At the DD-RSH-CAM level, tungsten at the silicon position in zircon-type ZrSiO4 shows a nearest-neighbour distance dNN of W (neighbour: O), charge +2 of 1.74 angstrom, a W off-site displacement, q = +2 of 0.00 angstrom, a nearest-neighbour distance dNN of W (neighbour: O), charge +1 of 1.79 angstrom, a W off-site displacement, q = +1 of 0.00 angstrom, a nearest-neighbour distance dNN of W (neighbour: O), charge 0 of 1.84 angstrom and a W off-site displacement, q = 0 of 0.03 angstrom.